DFT results

We ran HSE06@PBE on monoclinic yttrium cadmium zirconium oxide Y2CdZrO6 (space group P21/c) and found that its calculated VBM–CBM gap is 3.43 eV.
When monoclinic ZrTi3Si3Ge (space group Pm) is calculated with r2SCAN+rVV10, the calculated VBM–CBM gap is 0.00 eV.
We ran GGA-PBE on hexagonal Ti-Cr-Bi compound TiCrBi (space group P-62m) (remark: doubtful) and found that its calculated VBM–CBM gap is 0.00 eV.
When rhombohedral AgSbTeSe (space group R3m) is calculated with r²SCAN, the calculated VBM–CBM gap is 0.00 eV.